Crystal	Case	Functional	Remark	Binding energy E_b of the carbon 1s level with respect to the vacuum level of the surface without adsorbates (calibrated to one measured line) [eV]
hydroxylated monoclinic HfO2(-111), with 2.3 terminal OH and 2.3 bridging OH per nm²	C atom (bonded to O and Co; C-O 1.14 Å, C-Co 1.78 Å) of intact adsorbed Co(CO)3(NO), coverage 0.76 per nm²	PBEsol ΔSCF on r2SCAN+rVV10 geometries	its lab check passed, but had no case like this; a bond of the surface opens; less sure, as electrons probably drifted into a level that the hole pulls down	291.88
pristine GaN (10-10) facet	C atom (bonded to O and Co) of intact adsorbed CoCp(CO)2, coverage 1.01 per nm²	r2SCAN ΔSCF on r2SCAN+rVV10 geometries	its lab check passed, but had no case like this; less sure, as electrons probably drifted into a level that the hole pulls down	291.92
hydroxylated α-cristobalite SiO2(101) (single silanols, 4.9 OH/nm²)	C atom (in C13H17O4Zr; bonded to 3 C and Zr) of the adsorbed product of the step O-Zr(MeCp)2(OMe)* + O3 → O-Zr(MeCp)(OMe)(MeCpO3)* (earlier: Zr(MeCp)2Me(OMe) binds at O-H and loses Me as CH4), coverage 0.61 per nm²	HSE06 ΔSCF on r2SCAN+rVV10 geometries	its lab check passed, but had no case like this; the product may have lower forms	290.99
bare (0001) face of beta-Si3N4	C atom (bonded to 2 C and F) of intact adsorbed hexafluorobutadiene, coverage 0.67 per nm²	r2SCAN ΔSCF on r2SCAN+rVV10 geometries	its lab check passed, but had no case like this; the surface is metastable, as it has a lower form; at best metastable, as a reacted form is lower; less sure, as electrons probably drifted into a level that the hole pulls down	293.56